Simulation summary

RhPtGe$_{2}$(010) surface (space group Pmn2$_{1}$) (5.5 Å film) was studied in r2SCAN, where its work function equals 4.83 eV. Within HSE06, La$_{3}$Cu$_{2}$Zn$_{7}$(100) surface (space group C2/m) (13.2 Å film) is found to have a calculated band gap of 0.00 eV.